DFT results

crystal & system & method & remark & thermochemical onset at 0 K [eV] \\
\hline
gas-phase dissociative ionization e⁻ + RhMeCl2 → RhMeCl + Cl⁺ + 2 e⁻ & - & r2SCAN-D4//ωB97X-D3(BJ) & not checked against measurements; a ground state's spin is unsure & 16.41 \\
dissociative electron attachment to gas-phase SiHCl2I yielding I⁻ and SiHCl2 & - & ωB97M-V//ωB97X-D3(BJ) & not checked against measurements & 0.19 \\
gas-phase dissociative ionization e⁻ + LaCl3(NCMe) → LaCl3 + MeCN⁺ + 2 e⁻ & NCMe: acetonitrile & r2SCAN-D4//ωB97X-D3(BJ) & not checked against measurements & 12.80 \\
gas-phase dissociative ionization e⁻ + ZnCl(dmp) → ZnCl⁺ + dmp + 2 e⁻ & dmp: 3-dimethylaminopropyl & r2SCAN-D4//ωB97X-D3(BJ) & not checked against measurements & 12.52 \\